First-principles data

| Compound | Symmetry | Theory | Result |
|---|---|---|---|
| Ti2V2Si3Ge | Pm | PET-MAD-S 1.6 (machine-learned potential) | Voigt–Reuss–Hill shear modulus 87.55 GPa; polycrystalline Young's modulus (Hill) 219.9 GPa; ν (Hill average) 0.256; polycrystalline longitudinal sound velocity 7.166 km s⁻¹; polycrystalline transverse sound velocity 4.104 km s⁻¹; Debye temperature from elastic constants 561.1 K |
| NaAgClBr | R3m | MACE-MPA-0 (machine-learned potential) | average volume per atom 24.8 A^3/atom |